DFT-HSE06 predicts that a (010)-oriented surface of YIrGe (Pnma, No. 62) (6.4 Å film) (remark: doubtful: it includes the strain energy of another functional's geometry) has a specific surface energy of 1.71 J m⁻².
AM05 predicts that the (001) surface of Mg2C3 (Pnnm) (7.4 Å film) (remark: doubtful: it includes the strain energy of another functional's geometry) has a specific surface energy of 1.13 J m⁻².